Computed values

Q: What does rev-vdW-DF2 give for RuO4 (C2/c, #15) (+0.8% uniaxial strain along [001])?
A: The electron effective mass is 2.49 m_e.